The reaction [C4H12NSi]* + CoCp(CO)2 → [C4H12NSi]Co(C5H5)(CO)* + CO (CoCp(CO)2 = dicarbonyl(cyclopentadienyl)cobalt) at a full inhibitor layer of bis(dimethylamino)dimethylsilane (bound by SiMe2(NMe2)2 + H* → SiC4H12N* + C2H7N; 0.7 per nm²) on SiOCH model surface of methylated a-SiO2 (2.8 Si-CH3/nm², 1.4 OH/nm²) (1.45 nm² supercell, gas pressure 10 Pa) was studied in transition-state theory on HSE06-D3(BJ)//r²SCAN+rVV10 (remark: not checked against measurements; its electronic state is in doubt; one patch of a glass that a learned potential made; the slab may have a lower form; with estimated vibrations), where its log10 of the net rate per site in s⁻¹, ignoring competing reactions (150 °C) equals -14.1, its log10 of the net rate per site in s⁻¹, ignoring competing reactions (250 °C) equals -11.6 and its log10 of the net rate per site in s⁻¹, ignoring competing reactions (350 °C) equals -9.8.